Calculated properties

BEEF-vdW gives Sc3LiIn3Si2 [P-62m] an E_f of -0.37 eV/atom. DFT-r2SCAN predicts that SnTiSiGeO7 [P1] (remark: doubtful) has an electron band mass of 3.69 m0. DFT-r2SCAN predicts that Mg₄RbP₂As [#123] has an E_f of -0.79 eV/atom. PBEsol+SOC gives NaCl-type aluminum arsenide a theoretical band-gap energy of 0.00 eV. As measured, AlAs (F-43m) has a band gap of 2.16 eV (298 K).